Computed values

Crystal	Symmetry	System	Method	Remark	Result
orthorhombic calcium zirconate	-	substitutional C on the O site (CO) (3-fold site), 1 in 24	OFR2	doubtful	calculated width of the largest electronic gap close to E_F 1.208 eV
trigonal CsSrSbBr6	P312, No. 149	-	SOGGA	-	calculated width of the largest electronic gap close to E_F 3.107 eV; calculated energy gap between occupied and unoccupied states 3.107 eV